Crystal & System & Theory & Remark & Lower limit of log10 of the uptake rate on H-terminated Si(110) over that on SiO2 (400 °C) & Lower limit of log10 of the uptake rate on H-terminated Si(110) over that on SiO2 (500 °C) & Lower limit of log10 of the uptake rate on H-terminated Si(110) over that on SiO2 (600 °C) & Upper limit of log10 of the uptake rate on H-terminated Si(110) over that on SiO2 (400 °C) & Upper limit of log10 of the uptake rate on H-terminated Si(110) over that on SiO2 (500 °C) & Upper limit of log10 of the uptake rate on H-terminated Si(110) over that on SiO2 (600 °C) \\
\hline
Si(110), with one H on each top Si atom versus amorphous SiO2 with 4.1 OH per nm² & initial uptake of BCl3 with no inhibitor, precursor supplied at 10 Pa & transition-state theory on HSE06-D3(BJ)//r2SCAN+rVV10 (no better than guessing on published processes) & r2SCAN+rVV10 missed its lab check on sticking probabilities; first steps on ideal surfaces, not a film's selectivity; one patch of a glass that a learned potential made; the limits are for a further step that takes 1 s or no time; the slab has a lower form; this approach missed its lab check on selectivity & -15.1 & -13.1 & -11.6 & -8.5 & -7.4 & -6.5 \\